Simulation summary

LAK on r2SCAN geometries run on amorphous indium gallium zinc oxide with an atomic ratio of In:Ga:Zn = 1:1:2, O vacancy holding one H (charge 0; as H on metal; the missing O was bonded to 2 In and 2 Zn; nearest metals In at 2.0 Å, Zn at 2.1 Å, In at 2.2 Å, Zn at 2.2 Å and Zn at 3.5 Å) (remark: not checked against measurements; a learned potential made the glass; this form is never the stable one in HSE06) finished: RMS field spread σB of the whole In, Ga and H EPR hyperfine pattern about its center of gravity = 628.6 mT, overall ESR hyperfine broadening from In, Ga and H nuclei (standard deviation σ, single dominant nucleus excluded) = 25.0 mT, spin participation ratio (as a fraction of a cell of about 160 atoms) = 0.031
LAK on r2SCAN geometries run on a-InGaZnO4 (low density, 5.24 g/cc), O vacancy holding one H (charge 0; as H on metal; the missing O was bonded to 1 In and 2 Zn; nearest metals Zn at 1.6 Å, Zn at 2.0 Å, In at 2.1 Å, Zn at 3.8 Å and In at 4.0 Å) (remark: not checked against measurements; a learned potential made the glass; it may ionize in a larger cell; this form is never the stable one in HSE06) finished: RMS field spread σB of the whole In, Ga and H EPR hyperfine pattern about its center of gravity = 703.5 mT, overall ESR hyperfine broadening from In, Ga and H nuclei (standard deviation σ, single dominant nucleus excluded) = 28.1 mT, spin participation ratio (as a fraction of a cell of about 170 atoms) = 0.031
LAK on r2SCAN geometries run on amorphous indium gallium zinc oxide with an atomic ratio of In:Ga:Zn = 1:3:2, O vacancy holding one H (charge 0; as H on metal; the missing O was bonded to 1 In and 2 Ga; nearest metals Ga at 1.8 Å, Ga at 2.0 Å, In at 2.4 Å, Zn at 3.3 Å and In at 3.6 Å) (remark: not checked against measurements; a learned potential made the glass; this form is never the stable one in HSE06) finished: RMS field spread σB of the whole In, Ga and H EPR hyperfine pattern about its center of gravity = 694.5 mT, overall ESR hyperfine broadening from In, Ga and H nuclei (standard deviation σ, single dominant nucleus excluded) = 10.9 mT, spin participation ratio (as a fraction of a cell of about 170 atoms) = 0.027
DFT-r2SCAN run on amorphous In-Zn oxide (In:Zn = 5:1), interstitial H (charge 0; with a neutral H atom or a hole on O) (remark: not checked against measurements; a learned potential made the glass; such forms are almost never the stable ones; most sites ionize in HSE06) finished: average overall EPR linewidth (standard deviation) from In, Ga and H hyperfine interactions for 4 sites = 30.3 mT, σ of the entire EPR pattern (In, Ga and H hfs), min of 4 sites = 21.4 mT, SD of the complete ESR hyperfine pattern from In, Ga and H (maximum of 4 sites) = 48.8 mT, 1σ dispersion across 4 sites of the root-mean-square width of the complete electron paramagnetic resonance spectrum from In, Ga and H hyperfine couplings = 12.6 mT
DFT-r2SCAN run on Ga-Zn-O in the amorphous phase (Ga:Zn at. ratio 5:1), O vacancy holding one H (charge 0; with one electron trapped on metals) (remark: not checked against measurements; a learned potential made the glass; such forms are almost never the stable ones; some sites may ionize in a larger cell; some sites aren't minima in HSE06) finished: average overall EPR linewidth (standard deviation) from In, Ga and H hyperfine interactions for 32 sites = 96.3 mT, σ of the entire EPR pattern (In, Ga and H hfs), min of 32 sites = 43.8 mT, SD of the complete ESR hyperfine pattern from In, Ga and H (maximum of 32 sites) = 191.3 mT, 1σ dispersion across 32 sites of the root-mean-square width of the complete electron paramagnetic resonance spectrum from In, Ga and H hyperfine couplings = 41.0 mT
LAK on r2SCAN geometries run on In-Zn-O in the amorphous phase (In:Zn at. ratio 1:1), O vacancy with one H 2.7 Å away (charge 0; as H on metal; the missing O was bonded to 2 In and 1 Zn; the metals nearest to the vacant site are In at 1.7 Å, Zn at 2.1 Å, In at 2.2 Å, In at 3.1 Å and Zn at 3.7 Å) (remark: not checked against measurements; a learned potential made the glass; this form is never the stable one in HSE06) finished: RMS field spread σB of the whole In, Ga and H EPR hyperfine pattern about its center of gravity = 248.8 mT, overall ESR hyperfine broadening from In, Ga and H nuclei (standard deviation σ, single dominant nucleus excluded) = 7.4 mT, spin participation ratio (as a fraction of a cell of about 160 atoms) = 0.042
HSE06 on r2SCAN geometries run on amorphous indium gallium zinc oxide with an atomic ratio of In:Ga:Zn = 4:1:1, O vacancy with one H 2.9 Å away (charge 0; as H on metal; the missing O was bonded to 3 In and 1 Zn; the metals nearest to the vacant site are In at 2.1 Å, In at 2.2 Å, Zn at 2.3 Å, In at 2.3 Å and In at 3.6 Å) (remark: not checked against measurements; a learned potential made the glass; it may ionize in a larger cell; this form is never the stable one in HSE06) finished: RMS field spread σB of the whole In, Ga and H EPR hyperfine pattern about its center of gravity = 319.4 mT, overall ESR hyperfine broadening from In, Ga and H nuclei (standard deviation σ, single dominant nucleus excluded) = 56.0 mT, spin participation ratio (as a fraction of a cell of about 170 atoms) = 0.060
LAK on r2SCAN geometries run on In-Ga-O in the amorphous phase (In:Ga at. ratio 1:5), O vacancy (charge +1; the missing O was bonded to 1 In and 2 Ga; nearest metals In at 2.1 Å, Ga at 2.2 Å, Ga at 2.4 Å, Ga at 2.8 Å and Ga at 2.8 Å) (remark: not checked against measurements; a learned potential made the glass; this form is never the stable one in HSE06) finished: RMS field spread σB of the whole In, Ga and H EPR hyperfine pattern about its center of gravity = 711.0 mT, overall ESR hyperfine broadening from In, Ga and H nuclei (standard deviation σ, single dominant nucleus excluded) = 6.3 mT, spin participation ratio (as a fraction of a cell of about 180 atoms) = 0.023